Computed values

r²SCAN+rVV10 predicts that a neutral Se atom on Ge's site in H-covered Ge(111) (1.25 nm² cell) (remark: this method missed its lab check) has a segregation energy from the eighth atomic layer to the top atomic layer (negative if favourable) of -0.64 eV, a segregation energy from the eighth atomic layer to the fourth atomic layer (negative if favourable) of 0.03 eV and a segregation energy from the eighth atomic layer to the top atomic layer, with that site's H gone to the gas as ½ H2 (negative if favourable) of -1.34 eV.

DD-RSH-CAM predicts that a Znᵢ center in Al₇BN₈ in Cm, monoclinic (ordered alloy) (remark: this charge state isn't settled) has a distance from the Zn atom to its nearest neighbour, B (charge -1) of 1.95 Å, a distance from the Zn atom to its nearest neighbour, B (charge -2) of 1.93 Å and a distance from the Zn atom to its nearest neighbour, B (charge -4) of 1.92 Å.

DFT-r2SCAN predicts that the La_Zr–P_Si complex in ZrSiO₄ in I4₁/amd, tetragonal (charge 0, C2v symmetry, local vibrational mode: the only one) (remark: may lie within the host's longitudinal optical band) has a share of the mode's kinetic energy (on the defect's P) of 0.26, a share of the mode's kinetic energy (on an O 1.52 Å from the defect's P, the higher in share of 2 such) of 0.10, a share of the mode's kinetic energy (on an O 1.52 Å from the defect's P, the lower in share of 2 such) of 0.10, a share of the mode's kinetic energy (on an O 1.54 Å from the defect's P, the higher in share of 2 such) of 0.08, a share of the mode's kinetic energy (on an O 1.54 Å from the defect's P, the lower in share of 2 such) of 0.08 and an angle of the motion from the c axis (for the defect's P) of 0 degrees.

HSE06 on r²SCAN geometries gives an O atom (bonded to 3 In; to 4 In without the defect; 2.84 Å from the defect) at an O vacancy holding one H (charge +1; as H on metal; the missing O was bonded to 2 In and 1 Zn; nearest metals Zn at 1.9 Å, In at 2.2 Å, In at 2.6 Å, Zn at 2.7 Å and In at 3.3 Å) in amorphous indium zinc oxide with an atomic In:Zn ratio of 5:1 (remark: such values missed their lab check; a learned potential made the glass; includes a lasting rearrangement of the glass) a quadrupole coupling C_Q of ¹⁷O of 3.51 MHz.